First-principles data

DFT-r2SCAN run on Pb2Cd2Ba (I4/mmm) finished: formation energy per atom = -0.39 eV per atom
r²SCAN+rVV10 run on HgCa2As2 (Cmc21) finished: formation energy per atom = -1.03 eV per atom
DFT-r2SCAN run on Ga3Ni2Li (P6/mmm) finished: formation energy per atom = -0.25 eV per atom
DFT-PBEsol run on Be2ReB (P-3m1) finished: formation energy per atom = 0.19 eV per atom
DFT-r2SCAN run on AlLiSi (P4/nmm) finished: formation energy per atom = -0.17 eV per atom
DFT-r2SCAN run on PbCs2Se3 (Cmce) finished: formation energy per atom = -0.92 eV per atom
r²SCAN+rVV10 run on SnPbSr (Cmcm) finished: formation energy per atom = -0.47 eV per atom
DFT-r2SCAN run on Ag3TaHf2Lu2 (P4/mmm) finished: formation energy per atom = -0.12 eV per atom